Calculated properties

Within LDA on r2SCAN+rVV10 geometries, a free-standing (001) film of 12 cation layers cut from polar orthorhombic (Pca21) ZrO2 (polar axis c, with 1 × (OH⁻ added on the positive face and H⁺ added on the negative face) per 27 Å² cell) (remark: not checked against measurements; rough, as the bare film leaves this phase) is found to have an energy of reaction of the pristine film with H₂O, per charge pair formed on its faces (negative if exothermic) of -2.175 eV.
a vacuum-separated Hf₀.₅Zr₀.₅O₂ (101) slab containing 12 cation planes and constructed from the non-centrosymmetric orthorhombic structure (space group Pca2_1) (polar along c, Hf and Zr ordered in alternate layers, positive face with 3 adsorbed H₂O minus 1 H⁺, negative face with 3 adsorbed H₂O plus 1 H⁺, all per 37 Å²) was studied in PBEsol on r2SCAN+rVV10 geometries (remark: not checked against measurements; the bare film is only metastable), where its E_ads(H₂O) per cell vs. the bare slab (negative = favourable) equals -9.808 eV.
a vacuum-separated HfO₂ (010) slab containing 6 cation planes and constructed from the non-centrosymmetric orthorhombic structure (space group Pca2_1) (polar c axis, coverage of 2 HCl per 26 Å² on each face) was studied in HSE06 on r2SCAN+rVV10 geometries (remark: not checked against measurements; the bare film is only metastable), where its adsorption energy per HCl relative to the bare film (negative if favorable) equals -1.698 eV.